* alpha-Ge, substitutional Cr dopant, at the measured lattice, charge -1, spin 3/2, about C3v symmetry, nucleus: Ge with 4 Ge at 2.43 to 2.45 Å, 6.12 Å from the atom with the most spin, mean of 3 alike: PBEsol on HSE06 geometries (remark: may be spin-contaminated; sensitive to the k-mesh; the isotropic part lacks core polarization) isotropic component of the germanium-73 hyperfine tensor -4.82 MHz, uniaxial part (A∥ − A_iso)/2 of the Ge-73 hyperfine tensor -0.04 MHz